a (110)-oriented θ-Al2O3 surface (film 11.4 angstroms in thickness) was studied in HSE06@PBE, where its calculated band gap equals 5.04 eV. In experiments on bulk Al2O3 (θ, C2/m), the band gap is 7.4 eV.